DFT results

We ran HSE06 on AlSbSeZn in Cc and found that its E_f is -0.54 eV/atom.
We ran r2SCAN+U on Co3Li4O9Ti2 in C2/m and found that its E_f is -2.30 eV/atom.
When Hg2Pd in P4/mmm is calculated with r2SCAN+rVV10, the E_f is -0.18 eV/atom.
We ran r2SCAN+rVV10 on CaNaSb in P-62m and found that its E_f is -0.96 eV/atom.